Computed values

According to PBEsol, Ta₄RhSn in I422, No. 97 has a density of states within about 0.2 eV of the Fermi level of 0.849 states/eV per atom, an elastic constant C11 of 266.0 GPa, an elastic constant C12 of 211.8 GPa, an elastic constant C13 of 152.0 GPa, an elastic constant C33 of 332.1 GPa and an elastic constant C44 of -17.97 GPa.